DFT results

formula & space group & system & theory & remark & result \\
\hline
(001) SnMg$_{7}$ surface & I4/mmm & terminated by 2 Mg over 2 Mg and MgSn and, on the other side, terminated by 2 Mg over MgSn & r2SCAN meta-GGA & - & mean surface energy 0.81 J/m²; mean tensile surface stress averaged over directions 1.1 N/m \\
ZrSiO$_{4}$ (zirconium orthosilicate) & I4$_{1}$/amd & interstitial ruthenium ($\mathrm{Ru_{i}}$) diffusion, zircon-type, doubly positive & r2SCAN meta-GGA & At the highest saddle the closed shell isn't the lowest electronic state; If the spin changes on the way, to 2 unpaired electrons, the barrier in r2SCAN could be as low as 1.82 eV; If the spin changes on the way, to 2 unpaired electrons, the barrier in HSE06 could be as low as 1.93 eV & migration barrier (along [0 0 1]) 2.08 eV; upper bound on the migration barrier (in all three dimensions) 3.97 eV \\
Mg$_{3}$BN$_{3}$ (magnesium boronitride) & P4/mmm & antisite nitrogen on the boron sublattice ($\mathrm{N_{B}}$) & DD-RSH-CAM & - & transition level above valence band (0/-1) 1.62 eV; transition level below conduction band (0/-1) 0.25 eV; transition level above valence band (-1/-2) 1.66 eV; transition level below conduction band (-1/-2) 0.21 eV \\
C15H10CdO6 & P2/c & H vacancy, site 4g at 0.47 0.07 0.1, in equilibrium with the phases into which the crystal would decompose & r²SCAN+rVV10 with HSE06 band edges & - & formation energy with Fermi level in mid gap 2.16 eV \\